Computed values

Cl dopant at the O site of amorphous Ga-Zn-O with cation ratio Ga:Zn = 1:5, charge -1, as a chloride ion, with two electrons trapped near it, with Cl bonded to Zn at 2.40 Å, Zn at 2.54 Å by DFT-r2SCAN (remark: a learned potential made the glass; the ion has left its site, so it's more like an interstitial near a neutral vacancy) => harmonic frequency of the defect's highest localized mode with the host clamped 231 1/cm, net charge on that Cl (Bader partitioning) -0.70 e
dissociation of adsorbed SiHCl3 into adsorbed SiCl3 and H on Co/Si-terminated CoSi(100) with 7.7 preadsorbed O atoms per nm², 1.17 nm² surface supercell by optB88-vdW//rev-vdW-DF2 (remark: the same calculation in rev-vdW-DF2 missed its lab check on clean surfaces' barriers; the surface itself rearranges; the layer rearranges into a lower form than its reference; an adsorbed state may be short-lived; the layer has a lower arrangement that the search missed; counts from the reactant's rearranged layer; the barrier may be too low, as DFT didn't follow the whole path) => reverse reaction barrier with respect to separately adsorbed products 1.43 eV
H/Si(100)-(2×1) (1 ML, one H per dimer atom), Cl atom (bonded to Ta; Cl-Ta 2.25 Å) of intact adsorbed TaCl5, 0.85 nm⁻² coverage by HSE06 ΔSCF on r²SCAN+rVV10 geometries (remark: not checked against measurements) => Cl 2p3/2 binding energy shift vs. Ta-bonded Cl in gaseous TaCl5 (Cl–Ta bond length 2.27 Å) -1.66 eV
(10-14)-oriented MgCl2 surface, reaction Mg(PEt3)* + PEt3(g) → Mg(PEt3)2* at a top Mg atom (originally bonded to 5 Cl), surface unit cell of 1.56 nm² by ωB97M-V//r²SCAN+rVV10 (remark: not checked against measurements; a state may be metastable) => ΔE of ligand uptake -0.12 eV
zinc-blende GaAs [F-43m, no. 216], Ga_{As} defect, charge +1, spin 3/2, about Td symmetry, nucleus: Ga with 4 As at 2.45 to 2.46 Å, 4.72 Å from the atom with the most spin, mean of 12 alike by DD-PBE0 on HSE06 geometries (remark: the ground state is unsure) => net spin within the atom's Voronoi cell -0.001 electrons
gas-phase reaction Mo(NEt2)5 → MoH(NEt2)4 + EtN=CHMe by PBE0-D3(BJ) (remark: not checked against measurements) => ΔH_rxn at 298 K 76.6 kJ mol⁻¹, reaction entropy ΔSr (298 K, 1 bar) 235 J/(mol K)
a-InGaZnO4 (cooling rate 270 K/ps), O atom (bonded to 2 Ga and 1 Zn; 3.09 Å from the defect) at an O vacancy holding one H (charge +1; as H on metal; the missing O was bonded to 1 In, 1 Ga and 1 Zn; nearest metals Ga at 1.8 Å, Zn at 1.9 Å, In at 2.2 Å, Zn at 3.2 Å and Ga at 3.2 Å) by DFT-r2SCAN (remark: not checked against measurements; a learned potential made the glass; without the cell's charged background, about 0.2 eV higher per unit of positive charge; with the core hole its sign may differ) => O 1s BE shift (initial state only) vs. mean O BE of the defect-free film 0.49 eV, O 1s binding energy shift without final-state effects, relative to the same atom in the absence of the defect 0.09 eV
Si0.5Ge0.5(100) with every Si–Ge dimer saturated by OH (on Si) and H (on Ge), adjacent dimers in a row oppositely oriented, surface Si atom (bonded to O and 2 Ge, and to O of the adsorbate; 1.2 Å below the adsorbate-free surface's top heavy atom) beside reacted O3 (split into 3 × O (on Si)), 0.82 nm⁻² coverage by r²SCAN ΔSCF on r²SCAN+rVV10 geometries (remark: one random arrangement of the alloy; other products may be lower) => Si 2p3/2 XPS binding energy referred to the vacuum level of the surface before adsorption and calibrated to a single measured peak 105.34 eV, Si 2p3/2 CLS relative to the substrate component 1.70 eV, initial-state part of BE(Si 2p3/2) − BE(substrate Si 2p3/2) 0.92 eV, final-state contribution to the Si 2p3/2 core-level shift relative to the substrate peak 0.78 eV